First-principles data

orthorhombic silica(011) (space group Ibam), terminated by O over Si
functional: DFT-r2SCAN
outward displacement of the outermost O atoms relative to the slab centre: -0.02 Å

monoclinic hafnium triselenide(100) (space group P2$_1$/m), terminated by Se over Se and Hf
functional: r²SCAN+rVV10
outward displacement of the outermost Se atoms relative to the slab centre: 0.15 Å

Hf3NiSb7 (space group Pnma), (100) surface, ending in Sb over Sb and Ni
functional: DFT-r2SCAN
outward displacement of the outermost Sb atoms relative to the slab centre: 0.01 Å

Sr2CeO4 (space group Pbam), (110) surface, ending in Sr over O
functional: DFT-r2SCAN
outward displacement of the outermost Sr atoms relative to the slab centre: -0.22 Å